Simulation summary

surface-hydroxylated (0001) α-Al₂O₃ (areal density of bridging OH = 15.3 nm⁻²), C atom (bonded to H, O and 2 C; one of 3 alike) of intact adsorbed Al(OiPr)3, θ = 0.73 nm⁻²
functional: r²SCAN ΔSCF on r²SCAN+rVV10 geometries
remark: its lab check passed, but had no case like this
C 1s BE (vs. E_vac of the adsorbate-free surface, one-point calibration to experiment): 290.86 eV

bare (0001) face of beta-Si₃N₄, C atom (bonded to H and 2 C) of intact adsorbed Pt(MeCp)Me3, θ = 0.67 nm⁻²
functional: r²SCAN ΔSCF on r²SCAN+rVV10 geometries
remark: its lab check passed, but had no case like this; the surface is metastable, as it has a lower form; partly dissociated, with a bond stretched by over 18%; at best metastable, as a reacted form is lower
C 1s BE (vs. E_vac of the adsorbate-free surface, one-point calibration to experiment): 289.98 eV

HfO₂(001) (monoclinic, clean surface), C atom (in C3H7O; bonded to 3 H and C; one of 2 alike) of reacted iPrOH (split into C3H7O (on Hf) and H (on O)), θ = 0.95 nm⁻²
functional: PBEsol ΔSCF on r²SCAN+rVV10 geometries
remark: its lab check passed, but had no case like this; the surface is metastable, as it has a lower form; other products may be lower
C 1s BE (vs. E_vac of the adsorbate-free surface, one-point calibration to experiment): 290.03 eV

(101) surface of α-cristobalite SiO₂ with a single-silanol density of 4.9 nm⁻², C atom (in a molecule with no bond to the surface; bonded to 3 H and C; C-C 1.52 Å) of intact adsorbed Zr(NEtMe)4, θ = 0.61 nm⁻²
functional: PBEsol ΔSCF on r²SCAN+rVV10 geometries
remark: its lab check passed, but had no case like this; at best metastable, as a reacted form is lower
C 1s BE (vs. E_vac of the adsorbate-free surface, one-point calibration to experiment): 290.45 eV